Simulation summary

r2SCAN molecular dynamics predicts that the recoil ejection of SiF2 from the surface of α-cristobalite SiO2(101) with 4.9 F per nm², then modified (O replaced by 2 F: 0.6 per nm²) (kick along the outward normal to the group SiF2 as a whole, which has 2 Si-O bonds to the surface and whose Si lies 1.00 Å below the highest atom, 1.63 nm² cell at 0 K, one trajectory after a recoil of 17.87 eV, the departing fragment being the kicked atoms with any ligands that hung on them, less any that have broken away) has a rise of the departing fragment at 7.52 fs of 0.53 Å, a rise of the departing fragment at 15.42 fs of 1.01 Å, a rise of the departing fragment at 26.15 fs of 1.51 Å, a rise of the departing fragment at 43.38 fs of 2.01 Å and a rise of the departing fragment at 78.43 fs of 2.52 Å.